DFT results

| formula | system | functional | mean nearest-neighbor separation [Å] | thickness excluding van der Waals radii [Å] | nearest-neighbour distance from a substitution site to the rest of the slab [Å] |
|---|---|---|---|---|---|
| SnAuCu | (001) surface slab, thickness ≈ 13 Å, Pb substituted for the outermost Sn | DFT (PBEsol) | 2.713 | 11.08 | 2.967 |